{"compound": "orthorhombic InScN2", "space_group": "Pmmn", "method": "PET-OMAD-S (machine-learned potential)", "softest optical mode frequency at q = 0 (negative if unstable) [cm⁻¹]": 115.1, "isotropic average of the lattice thermal conductivity tensor at 300 K [W/mK]": 10.16, "κ_l,avg (300 K, no isotope scattering) [W/mK]": 10.16}
{"compound": "monoclinic AuTa5", "space_group": "C2/m", "method": "PET-OMat-S (machine-learned potential)", "softest optical mode frequency at q = 0 (negative if unstable) [cm⁻¹]": 84.47}